First-principles data

V2TaTiC4 in P2/c, biaxially strained by +1.5% in the (100) plane by GGA-PBE (remark: doubtful) -> energy relative to the unstrained cell 8.144 meV/atom
Li2SiO3 in Cmc21, biaxially strained by -3.6% in the (001) plane by PET-MAD-S 1.6+D3(BJ) (machine-learned potential) -> energy relative to the unstrained cell 15.40 meV/atom, mean in-plane stress, positive in tension -7.588 GPa
WMo3Se8 in P-6m2, +1% uniaxial strain parallel to [1-100] by PBE+D3(BJ) -> energy relative to the unstrained cell 1.081 meV/atom, uniaxial stress, positive in tension 1.740 GPa
Al3P2As in C222, biaxially strained by +0.8% in the (001) plane by PET-OMat-S (machine-learned potential) -> energy relative to the unstrained cell 1.020 meV/atom, mean in-plane stress, positive in tension 0.936 GPa
In2PAs in R3m, biaxially strained by -3% in the (0001) plane by PET-OMat-S (machine-learned potential) -> energy relative to the unstrained cell 18.59 meV/atom, mean in-plane stress, positive in tension -3.707 GPa
SiGe in R-3m, -1% uniaxial strain parallel to [11-20] by Tersoff (force field) -> energy relative to the unstrained cell 0.971 meV/atom, uniaxial stress, positive in tension -1.449 GPa
Al2AsPO8 in I-4, biaxially strained by +2.4% in the (001) plane by PET-MAD-S 1.6 (machine-learned potential) -> energy relative to the unstrained cell 2.127 meV/atom, mean in-plane stress, positive in tension 1.037 GPa
rocksalt PbSe in Fm-3m, +0.8% uniaxial strain parallel to [110] by DFT-LDA -> energy relative to the unstrained cell 0.152 meV/atom, uniaxial stress, positive in tension 0.344 GPa
Mn2NiAuSb2 in R3m, biaxially strained by +0.5% in the (0001) plane by PET-OMat-S (machine-learned potential) -> energy relative to the unstrained cell 0.386 meV/atom, mean in-plane stress, positive in tension 0.655 GPa
Mn2SSe in P3m1, biaxially strained by +1.6% in the (10-10) plane, cell otherwise fixed by PET-OMat-S (machine-learned potential) (remark: not the ground state) -> energy relative to the unstrained cell 4.610 meV/atom, mean in-plane stress, positive in tension 1.830 GPa
Pb4S3Se in R-3m, biaxially strained by -3% in the (0001) plane by HSE06 hybrid DFT (remark: doubtful: it includes the strain energy of another functional's geometry) -> energy relative to the unstrained cell 23.34 meV/atom
L1₀-ordered AuAg, -3% uniaxial strain parallel to [100] by EAM (force field) -> energy relative to the unstrained cell 6.438 meV/atom, uniaxial stress, positive in tension -4.362 GPa
hexagonal CdTe, -1.5% axial strain along [0001] at fixed cross-section by PBE+D3(BJ) -> energy relative to the unstrained cell 1.620 meV/atom, uniaxial stress, positive in tension -1.045 GPa
thiospinel FeNi2S4, biaxially strained by -1% in the (110) plane by PET-MAD-S 1.6 (machine-learned potential) -> energy relative to the unstrained cell 2.072 meV/atom, mean in-plane stress, positive in tension -2.335 GPa
GaAl2AsSb2 in P3m1, biaxially strained by +1% in the (11-20) plane by GGA-PBE -> energy relative to the unstrained cell 1.801 meV/atom, mean in-plane stress, positive in tension 1.045 GPa
GeCSi6 in R3, biaxially strained by -3% in the (0001) plane, cell otherwise fixed by r2SCAN meta-GGA (remark: doubtful) -> energy relative to the unstrained cell 23.66 meV/atom
TiIrO4 in Cmmm, [010]–[100] shear strain: +3.6% by MACE-MPA-0 (machine-learned potential) -> energy relative to the unstrained cell 1.313 meV/atom, shear stress 1.042 GPa
HfZrO4 in Cmmm, +3% biaxial strain in the (001) plane, other dimensions held by PET-OMat-S (machine-learned potential) -> energy relative to the unstrained cell 28.15 meV/atom, mean in-plane stress, positive in tension 10.74 GPa
TiSiO4 in F-43m, +3.6% shear strain between [110] and [001] by PET-MAD-S 1.6 (machine-learned potential) -> energy relative to the unstrained cell 2.750 meV/atom, shear stress 1.228 GPa
Ga2SeS in P-6m2, -1.5% biaxial strain in the (0001) plane by DFT-LDA -> energy relative to the unstrained cell 4.148 meV/atom, mean in-plane stress, positive in tension -2.036 GPa
Si2CO6 in C2, -2.4% uniaxial strain parallel to [010] by MACE-MPA-0 (machine-learned potential) -> energy relative to the unstrained cell 2.717 meV/atom, uniaxial stress, positive in tension -3.336 GPa
cubic perovskite CsCaF3 in Pm-3m, biaxially strained by +3% in the (001) plane by GGA-PBE -> energy relative to the unstrained cell 8.996 meV/atom, mean in-plane stress, positive in tension 2.637 GPa
LaGaO3 in Imma, +0.75% uniaxial strain parallel to [001] by PBE+D3 -> energy relative to the unstrained cell 0.530 meV/atom, uniaxial stress, positive in tension 1.881 GPa
CsTlF3 in Fm-3m, +2% biaxial strain in the (001) plane by PET-MAD-S 1.6 (machine-learned potential) -> energy relative to the unstrained cell 3.920 meV/atom, mean in-plane stress, positive in tension 1.374 GPa
HfZrS4 in P-3m1, biaxially strained by +1.6% in the (0001) plane, cell otherwise fixed by DFT-LDA -> energy relative to the unstrained cell 5.509 meV/atom, mean in-plane stress, positive in tension 2.661 GPa
Fe2RuPd2Ni3 in Pmm2, biaxially strained by +1.5% in the (010) plane by PET-OMat-S (machine-learned potential) -> energy relative to the unstrained cell 4.370 meV/atom, mean in-plane stress, positive in tension 3.593 GPa
Ge3Si5 in Pmm2, biaxially strained by +2% in the (001) plane by GGA-PBEsol -> energy relative to the unstrained cell 7.735 meV/atom, mean in-plane stress, positive in tension 2.830 GPa
Ag2Cu2Al in R3m, biaxially strained by +0.8% in the (0001) plane by EAM (force field) -> energy relative to the unstrained cell 1.067 meV/atom, mean in-plane stress, positive in tension 1.391 GPa
tetragonal WSi2 in I4/mmm, -1.2% biaxial strain in the (001) plane by PET-MAD-S 1.6 (machine-learned potential) -> energy relative to the unstrained cell 5.848 meV/atom, mean in-plane stress, positive in tension -6.068 GPa
Y3Ir2Ga2Sb2 in C2/m, +0.5% uniaxial strain along [001] by SevenNet-0 (machine-learned potential) -> energy relative to the unstrained cell 0.099 meV/atom, uniaxial stress, positive in tension 0.309 GPa
Ba2ZrTe4 in I4/mmm, biaxially strained by -1.6% in the (001) plane by GGA-PBE -> energy relative to the unstrained cell 4.871 meV/atom, mean in-plane stress, positive in tension -1.257 GPa
Ruddlesden-Popper Ba2SnO4 in I4/mmm, +3% biaxial strain in the (110) plane, other dimensions held by rigid-ion Morse (force field) -> energy relative to the unstrained cell 20.21 meV/atom, mean in-plane stress, positive in tension 6.026 GPa